Computed values

crystal & space group & system & functional & remark & result \\
\hline
hydroxylated (-111) surface of monoclinic HfO$_2$, bearing 2.3 terminal and 2.3 bridging OH groups per square nanometre & - & reaction O-H* + Ru(EtCp)(dmpd) → O-Ru(EtCp)* + Hdmpd (first ligand exchange; dmpd = 2,4-dimethylpentadienyl), 1.31 nm² surface cell & r2SCAN+rVV10 & this method missed its lab check on barriers; the path ends above the lowest product, and the step's own rise may be far lower; the saddle may be that of another motion & overall barrier (largest rise from any state to a later one, desorption included) 2.34 eV \\
alpha-quartz silicon dioxide & P3$_2$21 & interstitial F (F$_{i}$), net spin moment: 0 μB for charge +1, 1 μB for charge 0, metastable defect configuration for charge +1 & r2SCAN & the same atoms are lower as another defect; one charge would lose its carrier to a band; this method missed its lab check & transition level above valence band (+1/0) -0.34 eV; transition level below conduction band (+1/0) 6.95 eV \\